## hydroxylated monoclinic ZrO2(-111) surface (4.5 bridging OH/nm²), surface Zr atom (bonded to 6 O, and to Cl of the adsorbate; 1.5 Å below the adsorbate-free surface's top heavy atom) beside intact adsorbed AlMe2Cl, at a coverage of 0.75/nm²
r2SCAN on r2SCAN+rVV10 geometries results
remark: partly dissociated, with a bond stretched by over 18%; a bond of the surface opens
ground-state Bader charge of Zr: 2.64 e
Bader charge on core-ionised Zr, counting the hole's positive charge: 2.68 e